{"formula": "interstitial Si near the interface of HfO2/SiO2 on Si(001)", "case": "2.5 Å into the amorphous HfO2 from interface 2, the first interface of SiO2 with HfO2, bonded to 1 Hf + 3 O at charge +2, bonded to 1 Hf + 3 O at charge 0", "xc": "HISS", "remark": "one site in one model; shallow levels aren't counted; includes a wider rearrangement of the stack", "thermodynamically stable charge state across the entire band gap of Si [e]": 2}
{"formula": "an N vacancy with added Cl near the interface of Si3N4 on Si(001)", "case": "0.1 Å into the Si from interface 1", "xc": "TASK", "remark": "one site in one model; shallow levels aren't counted; the defect moves or rebonds away from this site; includes a wider rearrangement of the stack", "thermodynamically stable charge state across the entire band gap of Si [e]": 0.00}
{"formula": "Si on Hf's site near the interface of Hf0.5Zr0.5O2/SiO2 on Si(001)", "case": "0.7 Å into the amorphous Hf0.5Zr0.5O2 from interface 2, the first interface of SiO2 with Hf0.5Zr0.5O2, at a site bonded to 6 O", "xc": "HISS", "remark": "one site in one model; shallow levels aren't counted", "thermodynamically stable charge state across the entire band gap of Si [e]": 0.00}
{"formula": "Si₂N dangling-bond center near the Si(001)–Si2N2O interface after F addition", "case": "4.6 Å into the amorphous Si2N2O from interface 1", "xc": "r2SCAN meta-GGA", "remark": "one site in one model; shallow levels aren't counted; a lower structure may be missing", "thermodynamically stable charge state across the entire band gap of Si [e]": 0.00}